## Sr2CaMgSe4 in P2/m, holes
HSE06 + SOC results
highest power factor over relaxation time (300 K): 5.3 ×10¹⁰ W/(m K² s)
highest power factor over relaxation time (600 K): 15 ×10¹⁰ W/(m K² s)
highest power factor over relaxation time (900 K): 26 ×10¹⁰ W/(m K² s)

## CuPt-ordered In2AsP, hole-type charge carriers
r2SCAN + SOC results
remark: The undoped crystal's own electrons and holes change the coefficient by 10 μV/K or more up to 10¹⁸ per cm³ at 600 K and up to 10¹⁹ at 900 K, and the second set's often at heavier doping and lower temperature too. Those values, of which some even have their sign reversed, hang on the gap, and on giving electrons and holes the same relaxation time. r2SCAN usually makes a gap too narrow. HSE06 gives these bands a gap of 0.74 eV
highest power factor over relaxation time (with a coefficient of at least 100 microvolt per K, 300 K): 6.3 ×10¹⁰ W/(m K² s)
highest power factor over relaxation time (with a coefficient of at least 100 microvolt per K, 600 K): 29 ×10¹⁰ W/(m K² s)

## Al3 Ca3 O14 Sb1 Si2 in P321, hole-type charge carriers
r2SCAN + SOC results
remark: The holes are so heavy that they may hop rather than move in bands, which the calculation assumes
highest power factor over relaxation time (300 K): 9.2 ×10¹⁰ W/(m K² s)
highest power factor over relaxation time (600 K): 13 ×10¹⁰ W/(m K² s)
highest power factor over relaxation time (900 K): 13 ×10¹⁰ W/(m K² s)

## Ca6HfO8 in Fm-3m, electrons
HSE06 + SOC results
highest power factor over relaxation time (300 K): 11 ×10¹⁰ W/(m K² s)
highest power factor over relaxation time (600 K): 32 ×10¹⁰ W/(m K² s)
highest power factor over relaxation time (900 K): 59 ×10¹⁰ W/(m K² s)